MnCr2SiSe6 (No. 146)
functional: LDA
average DOS within approximately ±0.2 eV of the Fermi level: 0.340 states/eV per atom
spin polarisation in the vicinity of the Fermi level: 28.67 %
maximum spin magnetic moment on a single atom: 4.193 μ_B

Pt6AgAu (No. 123), (001)-plane biaxial strain: +1.5%
functional: r2SCAN
average DOS within approximately ±0.2 eV of the Fermi level: 0.874 states/eV per atom
mean in-plane stress σ_∥ (positive = tensile): 2.744 GPa

MnPd5P (P4/mmm)
functional: PBEsol
average DOS within approximately ±0.2 eV of the Fermi level: 0.287 states/eV per atom
spin polarisation in the vicinity of the Fermi level: 47.92 %
maximum spin magnetic moment on a single atom: 3.921 μ_B
magnetocrystalline anisotropy per atom (positive favours an easy axis over an easy plane): -0.011 meV/atom
magnetocrystalline anisotropy constant K (K > 0 for an easy axis): -0.122 MJ/m³
μ_orb of the most magnetic element: 0.010 μ_B

RuAgCu2 (P2/m), on the lattice of NiAgCu2
functional: LDA
average DOS within approximately ±0.2 eV of the Fermi level: 0.643 states/eV per atom
mean carrier speed at the Fermi energy: 3.944 10⁵ m/s